Task: estimate the r2SCAN result for Ti2TlC [R-3m].
Answer: magnetic moment per atom 0.00 μ_B/atom

Q: What does r2SCAN with the gap of HSE06, with independent particles give for CaAgTeF [P4/nmm]?
A: The maximum principal index of refraction at λ = 633 nm is 2.76.

Task: estimate the HSE06 result for OsBeSi [I4mm].
Answer: calculated minimum direct band gap 2.37 eV

Task: estimate the r2SCAN result for the (001) facet of monoclinic Pt$_{2}$SnO$_{6}$ [C2/m] (remark: may be polar).
Answer: surface formation energy 0.41 J m⁻²

Q: What does r2SCAN give for Lu3Al2B3O12 [Ia-3d]?
A: The magnetic moment per atom is 0.00 μ_B/atom.

Task: estimate the the Boltzmann equation for a metal (r2SCAN, scaled by Ziman's formula, with PBEsol's spin-orbit correction) result for Hf2ZrB4C [R-3m] (spin-orbit: if heavy).
Answer: phonon-limited resistivity at 77 K from the Ziman formula (r2SCAN, including any spin-orbit correction) 0.49 μΩ-cm

Task: estimate the r2SCAN result for tetragonal CaTm$_{5}$MgS$_{8}$ [P4$_{2}$/mmc].
Answer: difference in reflectivity between polarization directions at a wavelength of 555 nm 0 points

Task: estimate the r2SCAN result for orthorhombic Nb$_{2}$FeCo$_{3}$Sb$_{3}$ [Imm2].
Answer: magnetic moment per atom 0.00 μ_B/atom

Q: What does r2SCAN give for tetragonal Sr$_{2}$SiB$_{2}$O$_{7}$ [P$\bar{4}$2$_{1}$m]?
A: The bulk modulus B is 145 GPa.

Q: What does r2SCAN give for the (021) facet of orthorhombic Zr$_{6}$ReOs$_{2}$ [Cmcm]?
A: The surface formation energy is 1.96 J m⁻².

Q: What does r2SCAN+D4 give for ZrPo2Te3 [Cmcm]?
A: The bulk modulus B is 21 GPa.

Q: What does HSE06+D3 give for tetragonal AgBeAuGeTe$_{4}$ [I$\bar{4}$]?
A: The atomic volume is 26.8 Å³ per atom.

Q: What does r2SCAN give for the (10-11) surface of Os2TiAl [P63/mmc]?
A: The surface formation energy is 2.12 J m⁻².

Task: estimate the G₀W₀@r2SCAN result for tetragonal HfGa$_{2}$Al [P4/mmm].
Answer: inelastic lifetime τ of 2 eV electrons in the G0W0 approximation 9.1 fs, single-shot GW inelastic MFP of excited electrons at 2 eV 5.7 nm, single-shot GW inelastic MFP of excited electrons at 5 eV 1.5 nm, G0W0 hole lifetime at 2 eV 13.8 fs and G0W0 hole inelastic mean free path at 2 eV 10.7 nm

Task: estimate the r2SCAN result for monoclinic Cs$_{4}$Hg$_{3}$ZnIn$_{2}$Al$_{2}$Te$_{12}$ [C2].
Answer: atomic volume 39.7 Å³ per atom

Q: What does r2SCAN+rVV10 give for the (40$\bar{4}$1) facet of rhombohedral PtGe$_{2}$S$_{2}$ [R$\bar{3}$]?
A: The surface formation energy is 0.97 J m⁻².